Calculated properties

When HRhS2 in Pmn21 is calculated with rVV10, the frequency of the lowest Γ-point optical mode (negative values denote imaginary frequencies) is 95.18 cm⁻¹. When monoclinic ordered ZrS$_{0.5}$SeTe$_{0.5}$ in Pm, monoclinic (+1.6% uniaxial strain along [001]) is calculated with r2SCAN+D3(BJ), the longest Se–neighbour distance in the first coordination sphere is 2.711 Å and the ⟨ε$_⊥$⟩ is -0.313 %. When tetragonal TaNiCu$_2$ in P4/mmm, tetragonal is calculated with HSE06 (remark: without LO-TO splitting), the maximum zone-center phonon frequency (no LO-TO splitting) is 251 cm⁻¹. We ran MN12-SX on tetragonal ScTaO$_4$ in I4$_1$md, tetragonal and found that its calculated energy gap is 5.04 eV.